First-principles data

compound	space group	system	theory	remark	result
MgHgZn₂O₄	Pmm2, orthorhombic	-	r²SCAN	-	lowest optical phonon at the zone centre (negative if imaginary) 32.11 cm⁻¹; mean lattice thermal conductivity at 300 K 4.630 W/(m K); mean lattice thermal conductivity at 300 K with a single isotope of each element 4.809 W/(m K)
magnesium metastannate	P2₁/m, monoclinic	-1.6% uniaxial strain along [010]	PBEsol	-	lowest optical phonon at the zone centre (negative if imaginary) 90.30 cm⁻¹
LuGa2AlO6	R-3	-	PBEsol	-	lowest optical phonon at the zone centre (negative if imaginary) 90.16 cm⁻¹; mean electronic relative permittivity 4.029; long-wavelength refractive index (mean over directions) 2.007; birefringence (extraordinary less ordinary index) -0.180
Rb₂HfBr₄I₂	C2/m, monoclinic	-2.4% uniaxial strain along [010]	r²SCAN	-	lowest optical phonon at the zone centre (negative if imaginary) 15.38 cm⁻¹; mean electronic relative permittivity 3.343; long-wavelength refractive index (mean over directions) 1.828
Sb₂O₂S	C2/c, monoclinic	-	PBEsol	-	lowest optical phonon at the zone centre (negative if imaginary) -44.12 cm⁻¹
Na₂ThP₂	P3̄m1, trigonal	+4.5% uniaxial strain along [0001]	r²SCAN	-	lowest optical phonon at the zone centre (negative if imaginary) 115.0 cm⁻¹; mean electronic relative permittivity 8.079; long-wavelength refractive index (mean over directions) 2.842
PdSnBi2	Cmmm	on the lattice of PdSnSb2	LDA	-	lowest optical phonon at the zone centre (negative if imaginary) 37.24 cm⁻¹
AgAlSn	F4̄3m, cubic	-	HSE06	-	lowest optical phonon at the zone centre (negative if imaginary) 142.5 cm⁻¹
InPd₂Cu	Fm3̄m, cubic	-	r²SCAN	-	lowest optical phonon at the zone centre (negative if imaginary) 128.1 cm⁻¹
ZrCu2	P21/m	on the lattice of ZrGe2	PBEsol	-	lowest optical phonon at the zone centre (negative if imaginary) 42.19 cm⁻¹
Nb₄CN	Cmmm, orthorhombic	on the lattice of Hf4CN	r²SCAN	-	lowest optical phonon at the zone centre (negative if imaginary) -43.62 cm⁻¹
VRuF₆	R3̄, rhombohedral	-	r²SCAN	doubtful: the result may have an error that comes from the set-up or the analysis	lowest optical phonon at the zone centre (negative if imaginary) -1192 cm⁻¹
TiV₂C₂	Immm, orthorhombic	-	HSE06	-	lowest optical phonon at the zone centre (negative if imaginary) 225.6 cm⁻¹
Mg2H2O3	P-3m1	-3% uniaxial strain along [11-20]	vdW-DF-cx	-	lowest optical phonon at the zone centre (negative if imaginary) 160.3 cm⁻¹
Zn₂STe	P3m1, trigonal	+3% uniaxial strain along [11-20], other dimensions held	Stillinger-Weber (force field)	-	lowest optical phonon at the zone centre (negative if imaginary) 46.55 cm⁻¹
S	P3221	+1.5% uniaxial strain along [0001], other dimensions held	HSE06+D3	-	lowest optical phonon at the zone centre (negative if imaginary) 18.14 cm⁻¹
Hf₃C₂N	P3̄m1, trigonal	-	PBEsol	-	lowest optical phonon at the zone centre (negative if imaginary) 104.4 cm⁻¹
CsAlSi	P6̄m2, hexagonal	-	HSE06	-	lowest optical phonon at the zone centre (negative if imaginary) 70.51 cm⁻¹
BeZn2Te3	P3m1	-	HSE06	-	lowest optical phonon at the zone centre (negative if imaginary) 41.79 cm⁻¹
Zn₂SnSiAs₄	I4̄2m, tetragonal	+1.6% biaxial strain in the (001) plane, other dimensions held	r²SCAN	-	lowest optical phonon at the zone centre (negative if imaginary) 73.56 cm⁻¹
PtNi₂Al	I4̄m2, tetragonal	-	MACE-MPA-0 (machine-learned potential)	-	lowest optical phonon at the zone centre (negative if imaginary) 125.4 cm⁻¹
Ba₂Cd₃AgGe₄	C222, orthorhombic	-	PBEsol	-	lowest optical phonon at the zone centre (negative if imaginary) 36.64 cm⁻¹
Cu₂CdCl₄	P4̄2m, tetragonal	on the lattice of Cu2ZnCl4	r2SCAN+D3(BJ)	-	lowest optical phonon at the zone centre (negative if imaginary) 23.47 cm⁻¹
Cu₂POF₅	Imm2, orthorhombic	-	PBEsol	-	lowest optical phonon at the zone centre (negative if imaginary) -151.4 cm⁻¹